Computed values

Task: estimate the B3LYP-D4/C-PCM result for the first transition state in the aqueous cleavage of the Si-H bond of Si(SiH3)(PH2)(OH)-H (a cluster model of silicon with phosphorus) by water (3 further explicit waters, in pure water, associative path; at this point: Si-O forms and 2 H transfers).
Answer: Si–H distance to the leaving group 1.494 Å, abs(ν_imag) 604 cm-1, length of the partially formed Si-O bond 1.814 Å and forming bond–leaving group bond angle 92 degrees